Computed values

bare Cu(111) vs. methylated amorphous SiO<sub>2</sub> standing in for SiOCH, σ(Si-CH<sub>3</sub>) = 2.8 nm⁻², σ(OH) = 1.4 nm⁻², initial uptake of tricarbonyl(2,3-dimethylbutadiene)ruthenium after the inhibitor butanethiol (100 Pa; a layer with a one-molecule gap in each cell wherever it stays), precursor pressure of 10 Pa
functional: transition-state theory on r²SCAN+rVV10 (no better than guessing on published processes)
remark: this method missed its lab check on sticking probabilities; first steps on ideal surfaces, not a film's selectivity; one patch of a glass that a learned potential made; the slab may have a lower form; this approach missed its lab check on selectivity; uptake on Cu(111) is rough; uptake on SiOCH may be too low
base-10 logarithm of the uptake rate on Cu(111) relative to SiOCH at 150 °C: -19.4